First-principles data

| Compound | Symmetry | System | Method | Remark | Result |
|---|---|---|---|---|---|
| C2SiN4 | Cc | +0.75% shear strain between [010] and [001] | HSE06@PBE | - | computed direct band gap 3.140 eV |
| Ga3As2Sb | Cm | - | r2SCAN+D4 | doubtful: it includes the strain energy of another functional's geometry | E_f -0.3 eV atom⁻¹ |
| AgSe | Cccm | - | PET-OMAD-S (machine-learned potential) | - | relative energy vs. the C2/c polymorph 41.54 meV/atom |
| VWS2Se2 | P3m1 | - | PBE+D3(BJ) | - | E_f -0.8 eV atom⁻¹ |